Simulation summary

r²SCAN predicts that a (0001)-oriented RbPrO2 surface (R-3m, no. 166) has a surface formation energy of 0.56 J m-2.
HSE predicts that RbBaTaS4 (Pnma, no. 62) has a theoretical VBM–CBM gap of 3.37 eV.
HSE predicts that Mg2InSbO6 (R3, no. 146) has a theoretical VBM–CBM gap of 4.16 eV.
r²SCAN gives LaMg3Ga2 (C2/m, no. 12) an enthalpy of formation of -0.41 eV per atom.
r²SCAN gives Pd6Te (R-3m) an intermediate-to-maximum principal plasma frequency ratio of 1, a solar absorptance of a flat surface of 35 %, a visible light transmittance of a film 10 nm thick of 27 %, a −ε1/ε2 at 633 nm of 0.44, a 633 nm reflectivity of 63 % and a difference in %R between polarizations (λ = 633 nm) of 2 points.
isotropic Eliashberg theory in r²SCAN predicts that Cu2Te2Se (P-1, no. 2) has a superconducting Tc within the isotropic approximation to Eliashberg theory of 0.1 K.
r²SCAN gives Sm2Fe15Al2N3 (R-3m) an enthalpy of formation of -0.32 eV per atom.
r²SCAN, with independent particles predicts that Fe2Si (diiron silicide) (P-3m1, no. 164) has a thin-film extinction coefficient (k) at λ = 193 nm of 1.78, a real part of the film's complex refractive index at 193 nm of 2.27 and an absorber thickness for OD = 3 at λ = 193 nm of 58 nm.